Computed values

1. amorphous Si3N4 with 4.3×10¹⁴ cm⁻² NH2 and 4.3×10¹⁴ cm⁻² NH, reaction [C5H7O2]* + Mo(CO)6 → [C5H7O2]Mo(CO)5* + CO at a full inhibitor layer of acetylacetone (enol) (bound by Hacac + NH2* → C5H7O2* + NH3; 3.4 per nm²), 1.16 nm² slab cell, gas phase at 10 Pa: transition-state theory on r2SCAN+rVV10 (remark: not checked against measurements; its edge-sharing tetrahedra may be unusually reactive; one patch of a glass that a learned potential made; the slab has a lower form; with estimated vibrations) log10 of the net rate per site in s⁻¹ at 150 °C, ignoring competing reactions -7.9, log10 of the net rate per site in s⁻¹ at 250 °C, ignoring competing reactions -6.3, log10 of the net rate per site in s⁻¹ at 350 °C, ignoring competing reactions -5.1
2. atomic Na incorporated interstitially in silicon-rich a-SiN:H ([H] = 13 at.%), charge: 0, configurational average over supercells: r2SCAN+rVV10 on r2SCAN geometries (remark: not checked against measurements; the glass is a bond-switching model; charge or spin leaves the guest in some cells; a lower path may be missing) effective migration barrier over 10 Å, measured from the lowest site 2.53 eV
3. pristine RuAl (110) facet, surface Ru atom (bonded to 6 Al and 4 Ru, and to 2 C of the adsorbate; 0.2 Å above the adsorbate-free surface's top heavy atom; one of 2 alike) beside intact adsorbed Cr(CO)6, θ = 1.00 nm⁻²: RPBE ΔSCF on r2SCAN+rVV10 geometries (remark: its lab check passed, but had no case like this; at best metastable, as a reacted form is lower) EB(Ru 3d5/2) − EB(substrate Ru 3d5/2) 0.51 eV
4. [VOF3(H2O)]⁻ anion in water, trigonal bipyramidal, doublet: ωB97M-V/SMD//B3LYP-D4 with 12 explicit outer waters net intrinsic atomic orbital charge of the outer-sphere water molecules -0.14 e
5. gaseous Sn(OH)3⁺, singlet, cation of: trihydroxotin: ωB97X-D3(BJ) zero-point energy 1.102 eV, lowest harmonic vibrational wavenumber 139 1/cm, highest harmonic vibrational frequency 3813 1/cm
6. amorphous Al2O3 with 7.2 OH groups/nm², surface Al atom (bonded to 4 O, and to F of the adsorbate; 2.4 Å below the adsorbate-free surface's top heavy atom) beside intact adsorbed MoF6, θ = 0.90 nm⁻²: PBEsol ΔSCF on r2SCAN+rVV10 geometries (remark: its lab check passed, but had no case like this; one small patch, and a learned potential made the glass; the surface is metastable, as it has a lower form; includes a rearrangement of the slab; its calibration, in a metal, may not carry over; at best metastable, as a reacted form is lower; a bond of the surface opens) Al 2p3/2 BE (vs. E_vac of the adsorbate-free surface, one-point calibration to experiment) 79.88 eV
7. t-phase Hf0.5Zr0.5O2 (P42/nmc) with 6.25% Sc (cation-site basis) and 1.56% compensating O vacancies (O-site basis), in-plane lattice fixed to the polar phase's (001) plane at -1% biaxial strain, most stable orientation of this phase, one Hf15Zr15Sc2O63 special quasirandom structure: r2SCAN+rVV10 (remark: this method missed its lab check) ΔE vs. polar Pca21 film 33.3 meV per formula unit
8. CH3C(CH2)CH2/NiAl(110) with mixed Al/Ni termination: r2SCAN+rVV10//rev-vdW-DF2 (remark: the same calculation in rev-vdW-DF2 missed its lab check) formation energy referenced to gas-phase CH4 and H2 3.78 eV
9. zinc blende SiGe, platinum-for-silicon substitution (PtSi), ordered alloy, total magnetic moment 2 μB for q = 0 and 1 μB for q = -1: r2SCAN + one-dimensional multiphonon theory with HSE06 coupling (remark: the same atoms are lower as another defect; the spin is unsure; a lower electronic state was found; the carrier changes its orbital on the way; from an extrapolated curve; other routes probably dominate; such values missed their lab check badly, and real capture can be far faster) σp(T = 300 K) for direct multiphonon capture of a hole at a defect of charge -1 2.6e-17 cm²
10. pseudomorphic V/Ti(0001), 1 ML: r2SCAN+rVV10 (remark: the slab's magnetism may be an artefact) work function Φ 3.59 eV, min. distance, first deposited layer to substrate titanium atoms 2.61 Å, magnitude of the Hirshfeld spin population N↑ − N↓ per atom in the top layer 2.48 μB, Ed − EF of the surface layer 0.86 eV
11. gaseous InCl2(NMe2), name: dichloro(dimethylamido)indium: B2GP-PLYP-D3(BJ)//ωB97X-D3(BJ) (remark: not checked against measurements) first vertical ionization energy 8.55 eV, adiabatic ionisation energy 8.04 eV, vertical electron affinity EA_v 0.45 eV, electron affinity E(optimized neutral) − E(optimized anion) 1.79 eV, vertical electron detachment energy of the anion 2.60 eV
12. SiN(CH3)2_ad → N(CH3)2_ad + Si_ad on Si-terminated NiSi2 (111): RPBE//rev-vdW-DF2 (remark: not checked against measurements) surface reaction energy ΔE, each adsorbate in its own cell -0.29 eV
13. gas-phase oxidative addition Ru(dmbd)(CO)2 + Si2H6 → Ru(SiH3)2(dmbd)(CO)2, dmbd: 2,3-dimethylbutadiene: r2SCAN-D4//ωB97X-D3(BJ) (remark: the same calculation in ωB97M-V missed its lab check on transition metals' reaction enthalpies; the bond is only partly broken in the product) H(products) − H(reactants) at 298 K -133.6 kJ/mol
14. erbium-doped Hf0.5Zr0.5O2, antipolar orthorhombic phase (Pbca), 12.5% of cation sites doped, 3.12% of oxygen sites vacant as compensation, fully relaxed Hf14Zr14Er4O62 supercell, one special quasi-random structure: r2SCAN+rVV10 (remark: not checked against measurements) shortest pseudocubic lattice parameter 5.058 Å, intermediate-length cell edge in the pseudocubic setting 5.122 Å, long-axis lattice parameter of the pseudocubic cell 5.255 Å
15. reaction TaI5(g) + 2 SiCl4(g) + 13/2 H2(g) → TaSi2(s) + 8 HCl(g) + 5 HI(g): optB88-vdW//rev-vdW-DF2 (remark: this method missed its lab check, putting depositions too far uphill) ZPE-uncorrected reaction energy (electronic energies only) 8.84 eV, ΔG at 200 °C with each gas at 1 bar 6.00 eV, ΔG at 300 °C with each gas at 1 bar 5.44 eV, ΔG at 400 °C with each gas at 1 bar 4.88 eV
16. the gas-phase dissociative ionization e⁻ + BH2(OH2) → BH2 + H2O⁺ + 2 e⁻: ωB97M-V//ωB97X-D3(BJ) (remark: not checked against measurements; the neutral has a lower form) 0 K thermochemical limit for the reaction 13.05 eV
17. H-terminated Si(110) (one H per top-layer Si atom), SiCl4 adsorbed, simulation cell cross-section 1.25 nm²: r2SCAN+rVV10 shortest chlorine–hydrogen distance, from the molecule to the surface 3.11 Å
18. a-WO3 surface (4.1 OH nm⁻²) representing the native oxide of tungsten, bis(ethylcyclopentadienyl)ruthenium adsorbed on a full inhibitor layer of bis(dimethylamino)dimethylsilane (bound by SiMe2(NMe2)2 + 2 H* → SiC4H13N* + C2H7N; 2.0 per nm²), less one molecule per cell,, 1.46 nm² slab cell, gas phase at 10 Pa: transition-state theory on optB88-vdW//r2SCAN+rVV10 (remark: not checked against measurements; one patch of a glass that a learned potential made; with estimated vibrations) log10(θ) at adsorption-desorption equilibrium for the intact molecule, 250 °C, reactions ignored -1.8
19. O_i in a-In2O3, at a site where it rests at charge 0 as a peroxide ion, with O bonded to In at 2.22 Å, In at 2.28 Å, In at 2.34 Å, and O bonded to In at 2.15 Å, In at 2.51 Å, Fermi level at the conduction band minimum, against ½O2: DFT-r2SCAN (remark: a learned potential made the glass; not checked against measurements, and a related check on crystals missed; one site in one model) formation energy of the defect in the 0 charge state 0.24 eV, formation energy of the defect in the -2 charge state -0.25 eV
20. Cl⁻ + Si(SiCl3)Cl⁺ ion-pair channel of gas-phase Si(SiCl3)Cl2 under electron impact: B2GP-PLYP-D3(BJ)//ωB97X-D3(BJ) (remark: not checked against measurements) 0 K thermochemical limit for the reaction 8.36 eV
21. gas-phase reaction Mo((CH3)3CN)2(N(CH3)2)2 → Mo((CH3)3CN)2(CH3NCH2) + HN(CH3)2: r2SCAN+rVV10//PBE0-D3(BJ) (remark: the same calculation in ωB97M-V missed its lab check on main-group barriers; the saddle lies below the separated products) activation enthalpy at 298 K (one step) 155.1 kJ/mol
22. Hf1 Os1 Si1 (Ima2, orthorhombic), r2SCAN-relaxed structure, c < a < b: PBEsol + Boltzmann transport with a constant mean free path (remark: the same calculation in r2SCAN missed its lab check; so anisotropic that a polycrystal's value can lie far from the mean) single-band carrier concentration at 295 K from the absolute value of the mean RH 1.08 ×10²² cm⁻³, Hall mobility per nm of mean free path at 295 K 1.78 cm²/(V s)
23. Co (0001), bare, reaction [C2H5O]* + Hf(NMe2)4 → NMe2* + [C2H5O]Hf(NMe2)3 (Hf(NMe2)4 = tetrakis(dimethylamido)hafnium) at a full inhibitor layer of ethanol (bound by EtOH → C2H5O* + ½ H2; 5.4 per nm²), less one molecule per cell,, simulation cell cross-section 1.47 nm²: optB88-vdW//r2SCAN+rVV10 (remark: not checked against measurements; the reference layer relaxed to a lower form) ΔEr for non-interacting reactants going to non-interacting products -0.13 eV
24. gas-phase dissociation Ta(NtBu)(NMe2)3 → Ta(NMe2)3 + NtBu: B2GP-PLYP-D3(BJ)//ωB97X-D3(BJ) (remark: not checked against measurements) bond strength (BDE, 0 K) 6.42 eV
25. pristine bixbyite Y2O3(111) surface, reaction Y* + TaCl5(g) → [1 Ta in Y's place, with 2 Cl adsorbed]* + YCl3(g) at a top Y atom (originally bonded to 5 O), 1.94 nm^2 surface supercell: r2SCAN+rVV10 (remark: not checked against measurements) reaction energy for the conversion step -4.94 eV
26. gaseous RhCl2(NH2), name: amidodichlororhodium: ωB97M-V//ωB97X-D3(BJ) (remark: not checked against measurements) vertical electron detachment energy of the anion 3.45 eV
27. N occupying the oxygen site in amorphous 4:1:1 In-Ga-Zn oxide, O site, d(In–O) = 2.07, 2.10, 2.23 Å in the defect-free cell, EF = E_CBM, chemical potentials from ½N2 and ½O2: HSE06 (relaxed in HSE06) (remark: a learned potential made the glass; not checked against measurements, and a related check on crystals missed; one site in one model) formation energy of the defect in the +1 charge state 4.56 eV, formation energy of the defect in the 0 charge state 4.70 eV, formation energy of the defect in the -1 charge state 4.33 eV
28. N1 Ti1 (Fm-3m, cubic), randomly distributed substitutional Si on Ti sites, defect-to-lattice-site ratio 12.0:100, corresponding to 24% of the titanium positions: r2SCAN on PBEsol geometries N(EF) 0.35 states/(eV atom)
29. loss of one H atom from adsorbed NH2 to the Al/Co-terminated CoAl(110) surface, leaving NH* and H*: r2SCAN+rVV10//rev-vdW-DF2 (remark: the same calculation in rev-vdW-DF2 missed its lab check; the slab's lower magnetic state isn't used) reaction barrier measured from the adsorbed reactant 0.51 eV
30. free-standing (110) film of 8 cation layers cut from zinc blende (F-43m) AlN, Miller indices referred to a 4.4 × 4.4 × 4.4 Å cell, clean surface: r2SCAN+rVV10 (remark: not checked against measurements) average nearest-neighbour bond length in cation plane 1 counted inwards from the surface (mean of upper and lower faces) 1.801 Å, average nearest-neighbour bond length in cation plane 2 counted inwards from the surface (mean of upper and lower faces) 1.885 Å, average nearest-neighbour bond length in cation plane 3 counted inwards from the surface (mean of upper and lower faces) 1.894 Å, average nearest-neighbour bond length in cation plane 4 counted inwards from the surface (mean of upper and lower faces) 1.889 Å
31. fluorinated monoclinic ZrO2(-111), with 18.0 F per nm², ligand transfer F* + BCl3 → Cl* + BFCl2, which hands Cl to a top Zr atom (originally bonded to 5 F and 3 O; already with 2 Cl in place of as many F), 1.33 nm² cell: rev-vdW-DF2//r2SCAN+rVV10 (remark: r2SCAN+rVV10 missed its lab check on barriers; a surface atom is also pulled from its site; the starting surface has a lower form; the surface is metastable, as it has a lower form) ΔE‡ relative to the adsorbed state 0.80 eV, transition-state energy relative to the separated reactants 0.41 eV, Ea,rev (from the adsorbed products) 0.74 eV, overall activation energy with desorption included, taken as the largest climb from any state to a later one 0.80 eV
32. gaseous AlCl3(C2H4), name: trichloro(ethylene)aluminium: ωB97M-V//ωB97X-D3(BJ) (remark: not checked against measurements; DFT may falsely share the charge between the ion's pieces) adiabatic ionization energy (cation is a weakly bound complex of fragments) 10.10 eV